First-principles data

compound & symmetry & system & functional & result \\
\hline
MgAlRhO4 & Imma, No. 74 & - & r2SCAN meta-GGA & G-modulus 96 GPa; Young's modulus 249 GPa \\
Mg24Bi8N7 & Pm-3m, No. 221 & - & r2SCAN, with independent particles & optical constant k of the film at 365 nm 2.53; thin-film refractive index (n) at λ = 365 nm 3.58 \\
BaLaO2 & I41/amd, No. 141 & - & r2SCAN meta-GGA & spectral width of the transparent region above the lowest plasmon frequency 0.00 eV; hyperbolic window width ΔE 0.00 eV; chroma √(a*² + b*²) 38; L* 51; a* value 31; b* value 22 \\
HgTi3O7 & Cc, No. 9 & - & HSE06 hybrid DFT & ε_inf 5.55; lowest optical phonon frequency at Γ 46 cm^-1; highest Γ-point phonon frequency including LO–TO splitting 891 cm^-1 \\
Tl5Fe8S10 & I4/m & - & r2SCAN meta-GGA & V/N 21.1 Å³/atom \\
HgAl2GeAs4 & I-42m, No. 121 & temperature: 300, grain: 50 & Boltzmann equation in PET-MAD, on a structure that the potential relaxed and DFT didn't & average lattice thermal conductivity at 300 K from the Boltzmann transport equation with a machine-learned potential 8.24 W/m·K; mean lattice contribution to the thermal conductivity at 300 K with all elements monoisotopic (Boltzmann equation, machine-learnt potential) 8.32 W/m·K; mean frequency-normalised phonon linewidth at 300 K from MLIP-based Boltzmann transport 0.76 %; fractional contribution of the wave-like channel to κph at T = 300 K from the BTE using a machine-learning potential (MLP) 1.04 %; four-phonon scattering fraction for heat-carrying phonons at 300 K (BTE, MLIP) 12.7 %; cutoff MFP giving half of the total lattice thermal conductivity at 300 K by the BTE with a machine-learned force field 154.0 nm \\
PbTe2 & Pa-3, No. 205 & - & r2SCAN meta-GGA & ΔEf -0.29 eV per atom \\
HfZrN & Cmmm, No. 65 & - & r2SCAN meta-GGA & V/N 15.8 Å³/atom \\
BiGaO3 & R3c, No. 161 & - & r2SCAN+U & crystal density 8.94 g/cm3 \\
CoSbSe & Pca21 & (100) surface, no spin & r2SCAN meta-GGA & surface energy γ 0.91 J/m^2 \\
Hf2SiSe & P63/mmc, No. 194 & - & DFT (PBEsol) & V/N 19.2 Å³/atom \\
HfCdZn4 & F-43m & no spin & r2SCAN meta-GGA & compression modulus 99 GPa \\
GeNb9O9Cl20F & Cm, No. 8 & - & G0W0 with spin-orbit coupling & computed electronic band gap 2.24 eV \\
Li2CdSiTe4 & I-4, No. 82 & - & r2SCAN meta-GGA & compression modulus 28 GPa \\
Na3WSb3Te2O18 & P3, No. 143 & wavelength: 248, thickness: 2000, diameter: 80, bias: 5, gap: HSE06, bands: semilocal & a photodiode's simulation (drift-diffusion, with HSE06's gap and AMSET on r2SCAN's bands) & bandwidth (BW) as a photodiode 5.20 GHz; photodiode quantum efficiency (QE) at 248 nm 100 %; η × f_3dB 5.20 GHz; saturation photocurrent density 342.1 A/cm² \\
MgRh2TiO6 & R3, No. 146 & temperature: 300, mass of: Rh, mass: 27.0 & Boltzmann equation in PET-MAD, on a structure that the potential relaxed and DFT didn't, with Rh's mass set to 27 & relative coherence contribution to the lattice thermal conductivity at 300 K (BTE, machine-learned potential, mass of one element modified) 2.89 %; four-phonon scattering fraction for heat-carrying phonons at 300 K (BTE, MLIP, one element's mass changed) 3.3 %; mean free path above which phonons carry half of the heat at 300 K (Boltzmann transport equation, machine-learned potential, altered mass for one element) 60.1 nm; κ_lat(300 K) along the a axis from the BTE with MLIP force constants and mass substitution on one element 13.46 W/m·K; κph,b (300 K, BTE with an ML potential, modified mass for one atomic species) 13.46 W/m·K; κ_lat,c (300 K, BTE, ML potential, mass substitution on one element) 13.53 W/m·K \\